Simulation summary

Formula & System & Method & Shortest O-Sn bond length between adsorbate and surface [Å] & Shortest O-H···F hydrogen bond length, from adsorbate H to acceptor F [Å] & Largest change in carbon-oxygen bond length on adsorption [Å] & Largest change in oxygen-hydrogen bond length on adsorption [Å] \\
\hline
iPrOH adsorbed on fluorinated rutile SnO2(110), with 4.7 terminal F and 4.7 bridging F per nm² & not dissociated, surface concentration 0.78E14 cm-2 & r2SCAN+rVV10 & 2.21 & 1.73 & 0.047 & 0.020 \\